WC gives Zr$_{2}$MnCu in Immm (remark: doubtful: it includes the strain energy of another functional's geometry) a total energy with respect to the P4/mmm configuration with 33% unlike-atom pairs of 21.70 meV/atom. SevenNet-l3i5 (machine-learned potential) predicts that AlSr2NbO6 in I4/mmm (P4/mmm order with 100% unlike pairs) has a total energy with respect to the P4/mmm configuration with 33% unlike-atom pairs of -58.12 meV/atom. MACE-MPA-0 (machine-learned potential) predicts that TiVNi$_{2}$Si$_{4}$ in P4/mmm (P4/mmm chemical order, 67% hetero-pairs) has a total energy with respect to the P4/mmm configuration with 33% unlike-atom pairs of -20.21 meV/atom.